Computed values

- HfTeH2 (R3m), (11-20) surface, 10.6 Å film: HSE06 film thickness t from the outermost nuclear positions 9.822 angstrom, closest atom–atom distance 1.875 angstrom
- F₂H₃K₅ (100) surface (C2/m), 11.1 Å thick film: r2SCAN film thickness t from the outermost nuclear positions 10.63 angstrom, closest atom–atom distance 2.488 angstrom
- Ca2AsH (P4/nmm), (001) surface, 8.1 Å film: HSE06 film thickness t from the outermost nuclear positions 5.766 angstrom, closest atom–atom distance 2.161 angstrom
- Ag₂Au₅In₃ (001) surface (C2/c), 5.2 Å thick film: r2SCAN film thickness t from the outermost nuclear positions 4.017 angstrom
- Cs2CdAsH (P21/m), (100) surface, 7.2 Å film: r2SCAN film thickness t from the outermost nuclear positions 4.740 angstrom, closest atom–atom distance 1.871 angstrom
- Al₂H₂Sr (112̄0) surface (P3̄m1), 13.5 Å thick film: PBEsol film thickness t from the outermost nuclear positions 11.32 angstrom, closest atom–atom distance 1.719 angstrom
- AcHO (110) surface (F4̄3m), 6.2 Å thick film: HSE06 film thickness t from the outermost nuclear positions 4.698 angstrom, closest atom–atom distance 2.398 angstrom
- Cl₂H₂MgO (001) surface (Pnma), 16.9 Å thick film: HSE06 film thickness t from the outermost nuclear positions 15.64 angstrom, closest atom–atom distance 0.963 angstrom
- HOSeY (010) surface (P2₁/m), 9.9 Å thick film: HSE06 film thickness t from the outermost nuclear positions 9.442 angstrom, closest atom–atom distance 0.960 angstrom
- beta-HNSr (010) surface, 5.8 Å thick film: PBEsol film thickness t from the outermost nuclear positions 5.057 angstrom, closest atom–atom distance 1.041 angstrom
- Ag₂Al₅Ni (112̄0) surface (R3m), 4.3 Å thick film: PBEsol film thickness t from the outermost nuclear positions 2.920 angstrom, closest atom–atom distance 2.233 angstrom
- Cs₂H₄Pd (100) surface (P4₂/mnm), 9.2 Å thick film: HSE06 film thickness t from the outermost nuclear positions 8.084 angstrom, closest atom–atom distance 1.633 angstrom
- Cs₂H₂Pd (001) surface (Pnnm), 10.8 Å thick film: HSE06 film thickness t from the outermost nuclear positions 8.320 angstrom, closest atom–atom distance 1.684 angstrom
- CsH₄KPd (100) surface (I4̄m2), 9.1 Å thick film: HSE06 film thickness t from the outermost nuclear positions 7.909 angstrom, closest atom–atom distance 1.630 angstrom
- ordered PbSe₀.₄Te₀.₆ (100) surface (Immm), 4.4 Å thick film: HSE06 (remark: doubtful: the cell's symmetry or starting geometry may have kept it from a lower structure) film thickness t from the outermost nuclear positions 2.350 angstrom
- Cs₂H₆NaSc (110) surface (Fm3̄m), 9.4 Å thick film: HSE06 film thickness t from the outermost nuclear positions 8.847 angstrom, closest atom–atom distance 1.922 angstrom